| Compound | Case | Method | Remark | Result |
|---|---|---|---|---|
| germanium vacancy (V_Ge) in the vicinity of the Ge(001)-GeO₂ interface | 3.5 Å from interface 1 into the Ge, bonded to 4 Ge atoms | HISS | one site in one model; one charge is only metastable; not converged with the cell's size; the same calculation in HSE06 missed its lab check | -2/-3 trap level above the germanium valence band edge 0.96 eV |
| an O vacancy with added 2 H near the interface of HfO2 on Ge(001) | 0.4 Å into the amorphous HfO2 from interface 1, the upper (001) face of Ge against HfO2 | TASK | one site in one model; one charge is only metastable; the passivant doesn't stay bonded at the defect; includes a wider rearrangement of the stack; an unsure charge correction; the same calculation in HSE06 missed its lab check | +4/+3 trap level above the germanium valence band edge -0.10 eV; +4/+2 trap level above the germanium valence band edge -0.43 eV |
| a Ge vacancy near the interface of SiO2 on Ge(001) | 3.4 Å into the Ge from interface 1, at a site bonded to 4 Ge | DFT (r2SCAN) | one site in one model; one charge is only metastable; a nearby site is lower; a lower state of another sort isn't counted; not converged with the cell's size; the same calculation in HSE06 missed its lab check | +1/0 trap level above the germanium valence band edge -0.21 eV; 0/-1 trap level above the germanium valence band edge -0.32 eV |